Computed values

TlZnSm (P63/mmc) by r2SCAN (remark: 4f moments left out) => net spin moment 0.00 μ_B/atom
RuAc2O6 (P212121) by r2SCAN => net spin moment 0.00 μ_B/atom
RhSc15Mg8O32 (R-3m) by r2SCAN0 => net spin moment 0.00 μ_B/atom
Zn5Ir3 (Cmmm) by r2SCAN => net spin moment 0.00 μ_B/atom
Cs2GeSe3 (C2/m) by r2SCAN+rVV10 => net spin moment 0.00 μ_B/atom
CrNi2Se4 (Cm) by r2SCAN => net spin moment 0.34 μ_B/atom
MgPt7 (Fm-3m) by r2SCAN => net spin moment 0.00 μ_B/atom
InZn2AgPo4 (I-42m) by r2SCAN+rVV10 => net spin moment 0.00 μ_B/atom
In4Se3S2 (P21/m) by HSEsol => net spin moment 0.00 μ_B/atom
K2(NO2)(NO3) (P1) by r2SCAN+rVV10 => net spin moment 0.00 μ_B/atom
Ga2BiSe4 (P4/nnc) by r2SCAN => net spin moment 0.00 μ_B/atom
Na8Tl7Ni8FeF48 (P312) by HSE06 (remark: the magnetic order is undecided) => net spin moment 0.04 μ_B/atom
NbIn11Zn12Ag12Se36 (Cm) by r2SCAN+rVV10 (remark: the magnetic order is undecided) => net spin moment 0.03 μ_B/atom
In15PdSe16S8 (P1) by r2SCAN+rVV10 (remark: the magnetic order is undecided) => net spin moment 0.03 μ_B/atom
GaCo6Mn5 (Immm) by r2SCAN => net spin moment 1.67 μ_B/atom
NiCo7Si16 (Fm-3m) by PBEsol => net spin moment 0.00 μ_B/atom
NbSr3NaO6 (R-3c) by r2SCAN+rVV10 => net spin moment 0.00 μ_B/atom
Hf2Ba3Se7 (I4/mmm) by r2SCAN+rVV10 => net spin moment 0.00 μ_B/atom
Sm2Fe15Co2 (Cm) by r2SCAN (remark: 4f moments left out) => net spin moment 2.19 μ_B/atom
GaFeLa2O6 (P21/c) by r2SCAN => net spin moment 0.00 μ_B/atom
Bi2CdSr2 (Cmc21) by r2SCAN+rVV10 => net spin moment 0.00 μ_B/atom
In4NiLa (Cmcm) by r2SCAN => net spin moment 0.00 μ_B/atom
Sc4La4BO11 (C2/m) by r2SCAN => net spin moment 0.00 μ_B/atom
Ge15RuTe8Se8 (P1) by r2SCAN => net spin moment 0.00 μ_B/atom
Sn8Ge15RuO48 (P1) by r2SCAN => net spin moment 0.00 μ_B/atom
BiRbSe2 (R-3m) by r2SCAN+rVV10 => net spin moment 0.00 μ_B/atom
Ti4Sr3BaO12 (I4mm) by HSE06 => net spin moment 0.00 μ_B/atom
SrSi4O9 (P-6c2) by r2SCAN => net spin moment 0.00 μ_B/atom
In3ScN4 (Cm) by r2SCAN+rVV10 => net spin moment 0.00 μ_B/atom
YSbOS2 (P4/nmm) by rev-vdW-DF2 => net spin moment 0.00 μ_B/atom
PdZr2 (I4/mcm) by r2SCAN+rVV10 => net spin moment 0.00 μ_B/atom
Sr3Sb2Te2S4 (R-3m) by r2SCAN+rVV10 => net spin moment 0.00 μ_B/atom